NaCa2MgPd2Cd4 [P4/mbm, No. 127] / r2SCAN, for the best-conducting or the mean polarisation / lowest plasmon energy for the electric field along the most conductive direction or averaged over directions: 8.39 eV